CdTe, Cu-for-Cd substitution (CuCd), μ_tot(q = 0) = 1 μB, μ_tot(q = -1) = 0 μB; HISS (remark: from an extrapolated curve; such values missed their lab check); relaxation energy in charge state 0, from the equilibrium geometry of charge state -1 0.11 eV; mean number of phonons emitted (Huang–Rhys factor) on relaxing in charge state 0 from the charge -1 geometry 10
tetragonal SrTiO3 (I4/mcm), Ru on Ti's site, charge 0, spin 1, about C1 symmetry, nucleus: O with 1 Ti at 1.92 Å, 1 Ru at 1.99 Å and 2 Sr at 2.66 Å, 1.99 Å from the atom with the most spin; PBEsol on HSE06 geometries (remark: some of the distortion may be the host's own); isotropic hyperfine interaction with the oxygen-17 nucleus -0.03 MHz; ¹⁷O anisotropic hfi parameter (A∥ − a)/2 -3.42 MHz; ¹⁷O quadrupolar coupling constant CQ -3.69 MHz; N↑ − N↓ in the atom's Voronoi cell 0.048 electrons
gaseous S(NEtMe)2, name: bis(ethylmethylamido)sulfur; PBE0-D3(BJ)//ωB97X-D3(BJ) (remark: not checked against measurements; the ion is at best metastable); adiabatic electron affinity for forming the anion as weakly bound fragments -0.39 eV; VDE of the anionic complex of weakly interacting fragments 1.89 eV
the aqueous oxidation of the Si-C bond of Si(OSiH3)(OH)2-CH3 (a cluster model of a low-k organosilicate) by HO2⁻, 3 further explicit waters, etchant at 1 mol/L, multistep oxidation; ωB97M-V/C-PCM//B3LYP-D4 (remark: this method missed its lab check; probably too high, as this functional overestimates saddles with a long O-O bond); free energy of the second transition state with respect to the isolated reactants, C–O bond making, Si–C bond breaking, O–O bond breaking and H transfer, 25 °C 110.7 kJ/mol
hydroxylated m-HfO2(-111) surface with terminal OH, bridging OH and H2O coverages of 2.3, 2.3 and 2.3 nm⁻², C atom (in C4F5; bonded to 2 F and C) of reacted hexafluorobutadiene (split into F (on Hf) and C4F5 (on O)), 0.76 nm⁻² coverage; r²SCAN ΔSCF on r²SCAN+rVV10 geometries (remark: not checked against measurements; other products may be lower; less sure, as electrons probably drifted into a level that the hole pulls down); ΔBE(C 1s) vs. C bonded to 2 F and C in C4F6(g) -2.07 eV; C 1s final-state shift vs. C with 2 F and one C as nearest neighbors in C4F6 vapor -1.13 eV
TiB2 (No. 191), Pt interstitial (Pt_i); PBEsol on r²SCAN geometries (remark: not checked against measurements; may not be converged with the cell's size; it pushes an atom of B off its site); solution energy of Pt relative to bulk Pt 9.67 eV
amorphous oxide of In and Zn in the atomic ratio 5:1, In atom (bonded to 6 O; 3.12 Å from the defect) at an O vacancy (charge 0; the missing O was bonded to 1 In and 2 Zn; nearest metals Zn at 1.6 Å, Zn at 1.6 Å, In at 1.8 Å, In at 3.1 Å and In at 3.6 Å); LAK on r²SCAN geometries (remark: such values missed their lab check, which had only other elements; a learned potential made the glass); ¹¹⁵In quadrupolar coupling constant C_Q -260 MHz
SiMe3(NMe2) adsorbed on bare 4H-SiC(11-20), intact molecule, surface coverage 0.93 nm^-2; r²SCAN+rVV10 (remark: at best metastable, as a reacted form is lower in r2SCAN+rVV10); shortest N-Si bond length between adsorbate and surface 1.99 Å; maximum adsorption-induced Si–N bond length change 0.151 Å; maximum adsorption-induced C–N bond length change 0.054 Å; maximum adsorption-induced Si–C bond length change -0.012 Å
bare (0001)-oriented slab of hexagonal La2O3, surface O atom (bonded to 4 La; 0.8 Å below the adsorbate-free surface's top heavy atom) beside reacted HF (split into F (on La) and H (on O)), 0.83 nm⁻² coverage; r²SCAN ΔSCF on r²SCAN+rVV10 geometries (remark: its lab check passed, but had no case like this; the substrate's O line converged slowly; other products may be lower); initial-state contribution to the O 1s core-level shift relative to the substrate peak -0.21 eV
Rh (No. 225), under uniaxial strain perpendicular to (110), in-plane lattice parameters fixed; r2SCAN (remark: run without spin, though a magnetic state lies lower at the highest stress; past the first instability in r2SCAN); in-plane normal stress along [001] at maximum stress (tension positive) 35.4 GPa; in-plane normal stress σ ⊥ [001] at σ_max (+ for tension) 26.3 GPa; shortest Rh–Rh bond length at peak stress among bonds present in the unstrained crystal 2.69 Å; length of the longest original Rh–Rh bond at the stress maximum 3.90 Å
threefold-coordinated Ge atom with one dangling bond and three Ge neighbours, near the interface between GeO2 and Ge(001), 1.5 Å into the Ge from interface 2, total charge 0, reaction: Ge-H + H′2 → Ge-H′ + HH′; RPBE (remark: one path at one site in one model; not checked against measurements); ΔEIS relative to a lone neutral passivated DB and H2 gas 0.61 eV; energy at the top of the reaction barrier, taking the isolated uncharged passivated site plus H2 in vacuum as zero 2.27 eV; energy of the reaction end point, taking the isolated charge-neutral passivated site plus H2(g) as zero 0.63 eV
aqueous Si-N acid hydrolysis of SiF3-NHSiH3 (SiN cluster model) with H3O⁺, plus 2 explicit H2O, etchant conc. 1 M, proceeding associatively; ωB97M-V/SMD//B3LYP-D4 (remark: this method missed its lab check); electronic energy of the pre-reaction complex with respect to the separated reactants -17.2 kJ/mol; Eel(TS1, Si-O formation) − Eel(separated reactants) 0.4 kJ/mol; ΔE_elec of the first intermediate (adduct) vs. separated reactants -20.2 kJ/mol; Eel(TS2, H transfer) − Eel(separated reactants) -12.8 kJ/mol; Eel(INT2, adduct) − Eel(separated reactants) -53.3 kJ/mol; ΔEel(TS3, Si–O formation) vs. separated reactants -36.4 kJ/mol
hexagonal GeO2, Hf-H pair (Hf_Ge–H_i), charge 0, spin 1/2, about C1 symmetry, nucleus: Ge with 4 O at 1.76 to 2.18 Å, with the most spin; DD-PBE0 on HSE06 geometries (remark: this charge is never the stable one; the isotropic part lacks core polarization); isotropic ⁷³Ge hyperfine constant -571 MHz; ⁷³Ge dipolar hyperfine constant T (A∥ = a_iso + 2T) -16.2 MHz
gaseous LaCp2H, name: bis(cyclopentadienyl)hydridolanthanum; binary-encounter-Bethe (BEB) theory on Hartree-Fock orbitals with an ωB97M-V threshold (remark: not checked against measurements); Maxwellian-averaged ionization rate coefficient at an electron temperature of 2 eV 1.7e-15 m³/s; Maxwellian-averaged ionization rate coefficient at an electron temperature of 3 eV 1e-14 m³/s; Maxwellian-averaged ionization rate coefficient at an electron temperature of 5 eV 5.1e-14 m³/s; Maxwellian-averaged ionization rate coefficient at an electron temperature of 10 eV 2.2e-13 m³/s
ZnO, N-Na pair (NO–NaZn), spin-1/2 defect with charge -1 in a roughly C_3v configuration; r²SCAN on HSE06 geometries; total net spin on nitrogen atoms 0.83 electrons; total net spin on sodium atoms 0.03 electrons; total net spin on oxygen atoms 0.09 electrons; total net spin on zinc atoms 0.05 electrons
RhAl (No. 221), vacancy-mediated In diffusion, Rh-substitutional, in a pair with V_Rh, rich limits at Δμi = 0 or zero vacancy formation energy, whichever is reached first, without other compounds; optB86b-vdW on r²SCAN geometries (remark: the same calculation in r2SCAN missed its lab check; may not be converged with the cell's size; an upper bound; diffusion in real samples may be far faster); Q with thermal equilibrium vacancies (Rh-rich limit) 4.69 eV; Q with thermal equilibrium vacancies (Al-rich limit) 2.96 eV